Formula	Case	Functional	Remark	Result
AuAl$_{2}$/β-Ga$_{2}$O$_{3}$(100) stack	-	r2SCAN	-	specific interface energy γ$_{i}$ -2.48 J/m²
largely disordered AlBa electrode on amorphous ZrO$_{2}$, interfacial oxygen 2 nm⁻²	-	r2SCAN	a learned potential made the glass; this method failed its lab check	effective workfunction Φ$_{eff}$ 3.586 eV
Ga(001) [Cmce] on top of BaO$_{2}$(001) [I4/mmm]	-	r2SCAN+rVV10	-	shortest interfacial contact distance 1.80 angstrom; interface dipole -0.21 eV
ErSi/AlSb(001) stack	-	r2SCAN	-	specific interface energy γ$_{i}$ 0.42 J/m²
bilayer with MoSi$_{2}$N$_{4}$ on top of MoSSe	-	r2SCAN+rVV10 with HSE06 band edges	this method failed a lab check: barrier for holes	hole barrier from MoSSe into MoSi$_{2}$N$_{4}$ 0.439 eV
Mo$_{3}$Te$_{4}$(10$\bar{1}$1) [R$\bar{3}$] on top of CdP$_{2}$(010) [Pna2$_{1}$]	-	r2SCAN+rVV10	this method failed a lab check: work of separation	work of separation W$_{sep}$ 0.63 J/m²
RhGe on AlGaSb2(001)	-	r2SCAN	-	specific interface energy γ$_{i}$ 0.49 J/m²
largely disordered AuZr electrode on amorphous ZrO$_{2}$, interfacial oxygen 7 nm⁻²	-	r2SCAN	a learned potential made the glass	vacuum WF of the gate electrode with the dielectric removed 4.622 eV
AlInAs$_{2}$(100) [P$\bar{4}$m2] [zincblende (110)] on top of CuInSe$_{2}$(110) [I$\bar{4}$2d]	-	r2SCAN+rVV10	-	ideal work of separation 1.45 J/m²; shortest interfacial contact distance 2.35 angstrom; interface dipole 0.02 eV
In0.4375Al0.5625P/In0.25Al0.25Ga0.5As on GaAs(110)	-	HSE06+SOC	-	electron barrier from In$_{0.4375}$Al$_{0.5625}$P into In$_{0.25}$Al$_{0.25}$Ga$_{0.5}$As -0.010 eV; hole barrier from In$_{0.4375}$Al$_{0.5625}$P into In$_{0.25}$Al$_{0.25}$Ga$_{0.5}$As -0.790 eV; theoretical bandgap of In$_{0.4375}$Al$_{0.5625}$P 2.196 eV; theoretical bandgap of In$_{0.25}$Al$_{0.25}$Ga$_{0.5}$As 1.396 eV
Ti2In5 on Ge(001)	-	r2SCAN	-	specific interface energy γ$_{i}$ 0.78 J/m²
P213 RuSi(110) on Fd-3m C(111)	-	r2SCAN+rVV10	-	shortest interfacial contact distance 1.84 angstrom
Cu(111) on IrO2(101) (rutile structure)	-	r2SCAN+rVV10	-	work of separation W$_{sep}$ 2.39 J/m²; W$_{adh}$ (upper limit 2 × metal surface energy) 2.39 J/m²; contact angle 73 °; separation between the metal and substrate slabs 1.56 angstrom
Tm/SiGe(110) stack	-	r2SCAN	-	specific interface energy γ$_{i}$ -2.84 J/m²
Ti$_{5}$Si$_{3}$(10$\bar{1}$0) [P6$_{3}$/mcm] on top of Cu$_{3}$Al(100) [Pmmn]	-	r2SCAN+rVV10	-	work of separation W$_{sep}$ 3.48 J/m²; shortest interfacial contact distance 2.37 angstrom; work function difference (Ti$_{5}$Si$_{3}$ minus Cu$_{3}$Al) -1.29 eV
In(101) bonded to FeB-structured TiSi(001)	-	r2SCAN+rVV10	-	work of separation W$_{sep}$ 1.66 J/m²; W$_{adh}$ (upper limit 2 × metal surface energy) 1.03 J/m²; contact angle 0 °; separation between the metal and substrate slabs 2.05 angstrom
Lu/GaP(001) stack	-	r2SCAN	-	specific interface energy γ$_{i}$ -3.12 J/m²
Ta$_{2}$C(0001) [P$\bar{3}$m1] on top of BN(0001) [P6$_{3}$/mmc]	-	r2SCAN+rVV10	this method failed a lab check: work of separation	work of separation W$_{sep}$ 0.80 J/m²
β-Al1.25Ga0.75O3/β-Al0.75Ga1.25O3 on β-Al0.75Ga1.25O3(001)	-	a dielectric-dependent hybrid+SOC	-	electron barrier from β-Al$_{1.25}$Ga$_{0.75}$O$_{3}$ into β-Al$_{0.75}$Ga$_{1.25}$O$_{3}$ -0.481 eV; theoretical bandgap of β-Al$_{1.25}$Ga$_{0.75}$O$_{3}$ 6.570 eV; theoretical bandgap of β-Al$_{0.75}$Ga$_{1.25}$O$_{3}$ 5.937 eV
Zr$_{3}$Al$_{3}$C$_{5}$(0001) [P6$_{3}$/mmc] on SrBi$_{2}$Ta$_{2}$O$_{9}$(100) [Cmc2$_{1}$]	-	r2SCAN+rVV10 with HSE06 band edges	this method failed a lab check: a barrier's change between two metals on one substrate	electron barrier height 0.38 eV; hole barrier height 3.36 eV
ZrSiS(001) [P4/nmm] on top of Y$_{2}$MoO$_{6}$(100) [C2/c]	-	r2SCAN+rVV10	this method failed a lab check: work of separation	work of separation W$_{sep}$ 0.60 J/m²
AlAs(110) [F$\bar{4}$3m] with a RbGeI$_{3}$(110) [Pm$\bar{3}$m] overlayer	-	r2SCAN+rVV10 with HSE06 band edges	-	hole barrier from RbGeI$_{3}$ into AlAs -0.04 eV; electron barrier from AlAs into RbGeI$_{3}$ -1.66 eV
TaB(010) [Cmcm] on SiC(110) [F$\bar{4}$3m]	-	r2SCAN+rVV10 with HSE06 band edges	this method failed a lab check: a barrier's change between two metals on one substrate	electron barrier height 0.66 eV; hole barrier height 1.56 eV
Pnma LaScO3(001) on Fm-3m SrF2(110)	-	r2SCAN+rVV10	-	work of separation W$_{sep}$ 0.98 J/m²; shortest interfacial contact distance 2.40 angstrom; interface dipole 1.01 eV
Pnma LaScO3(100) on Fm-3m Pd(110)	-	r2SCAN+rVV10	this method missed its lab check	static ε$_{zz}$ of the film (z along the normal) 27.7
YIr$_{2}$(100) [Fd$\bar{3}$m] on Cu$_{2}$ZnGeSe$_{4}$(001) [I$\bar{4}$2m]	-	r2SCAN+rVV10 with HSE06 band edges	this method failed a lab check: a barrier's change between two metals on one substrate	electron barrier height 0.11 eV; hole barrier height 0.68 eV
selenium impurity on the arsenic site at the Al(001)/GaAs(001) interface, arsenic-terminated	1.56×10¹⁴ per cm²	HSE06	the reference site may not be converged; an idealized interface; the same calculation in r2SCAN failed its lab check on Si and Ge	interface segregation energy with respect to a bulk-like site in GaAs -1.01 eV
CoSi on AlGaAs2(001)	-	r2SCAN with HSE06 band edges	this method failed a lab check: a barrier's change between two contacts on one III–V crystal; this method failed a lab check: a barrier's change between two nitrides or other such compounds on Si or Ge	electron barrier height 0.88 eV; hole barrier height 0.86 eV
Pd(001) bonded to MnP-structured NiSi(210)	-	r2SCAN+rVV10	this method failed its lab check	work of separation W$_{sep}$ 3.96 J/m²; W$_{adh}$ (upper limit 2 × metal surface energy) 3.96 J/m²; contact angle 27 °
Te(10$\bar{1}$0) [P3$_{1}$21] with a LuVO$_{4}$(100) [I4$_{1}$/amd] overlayer	-	r2SCAN+rVV10 with HSE06 band edges	-	hole barrier from LuVO$_{4}$ into Te -3.54 eV; electron barrier from Te into LuVO$_{4}$ 0.47 eV
AlNbO$_{4}$(001) [C2/m] on top of PbTiO$_{3}$(100) [P4mm]	-	r2SCAN+rVV10	-	work of separation W$_{sep}$ 2.07 J/m²; shortest interfacial contact distance 1.92 angstrom; interface dipole 0.89 eV
I222 Ag2BaSnSe4(001) on Pnma GeSe(100)	-	r2SCAN+rVV10 with HSE06 band edges	-	hole barrier from Ag$_{2}$BaSnSe$_{4}$ into GeSe 0.19 eV; electron barrier from GeSe into Ag$_{2}$BaSnSe$_{4}$ -0.27 eV